{"compound": "AlNbO4", "space_group": "I-4m2", "system": "neutral Al-on-Nb antisite, 30-atom cell, from the pure elements", "method": "MACE-MPA-0 (machine-learned potential)", "formation energy [eV]": 2.39}
{"compound": "2H-SiC", "space_group": "P63mc", "system": "neutral F interstitial, 48-atom cell, Si-rich", "method": "DFT-r2SCAN", "formation energy [eV]": 2.18}
{"compound": "MnP-type PdSi", "space_group": "Pnma", "system": "neutral vacant Pd site (Vac_Pd), Si-rich case, periodic cell with 32 atoms", "method": "PET-OMat-S (machine-learned potential)", "formation energy [eV]": 0.98}
{"compound": "TiC", "space_group": "R3̄m", "system": "neutral C self-interstitial (Cᵢ), (111) biaxial strain ε = +3%, 32-atom cell, C-rich limit", "method": "DFT-r2SCAN", "formation energy [eV]": 2.87}
{"compound": "SrHfSb₂Te₂", "space_group": "Pmm2", "system": "neutral vacant Hf site (Vac_Hf), biaxial ε_∥ = -0.75%, (100) plane in the ordered lattice's basis, cell size 24 atoms, μ_i at pure-element values", "method": "DFT-PBEsol", "formation energy [eV]": 2.81}
{"compound": "ordered Mg₀.₅Zn₀.₅O", "space_group": "Cm", "system": "neutral vacant O site (Vac_O) (site 3 of 8), vs. pure elements, 32 atoms/cell", "method": "DFT-PBEsol", "formation energy [eV]": 4.82}
{"compound": "ThOS", "space_group": "P4/nmm", "system": "neutral vacant O site (Vac_O), vs. pure elements, 24 atoms/cell", "method": "r²SCAN+D3(BJ)-ATM", "formation energy [eV]": 6.41}
{"compound": "Ta5Ge3", "space_group": "Fmmm", "system": "neutral Ta vacancy (4-fold site), 32-atom cell, Ta-rich", "method": "MACE-MPA-0 (machine-learned potential)", "formation energy [eV]": 1.19}
{"compound": "Ba₃ZrTi₂O₉", "space_group": "P3̄m1", "system": "neutral O self-interstitial (Oᵢ), vs. pure elements, 30 atoms/cell", "method": "MACE-MPA-0 (machine-learned potential)", "formation energy [eV]": 3.99}
{"compound": "LiNbO3-type LiTaO₃", "system": "neutral H interstitial defect (Hᵢ), vs. pure elements, 40 atoms/cell", "method": "SevenNet-0 (machine-learned potential)", "formation energy [eV]": 0.21}
{"compound": "TaMoS4", "space_group": "P-3m1", "system": "neutral S vacancy (site 2 of 4), 36-atom cell, from the pure elements", "method": "PET-MAD-S 1.6 (machine-learned potential)", "remark": "doubtful: it includes the strain energy of another functional's geometry", "formation energy [eV]": 3.37}
{"compound": "PdPt₃S₄", "space_group": "Fmmm", "system": "neutral vacant S site (Vac_S), vs. pure elements, 24 atoms/cell", "method": "r²SCAN+rVV10", "remark": "doubtful: it includes the strain energy of another functional's geometry", "formation energy [eV]": 3.88}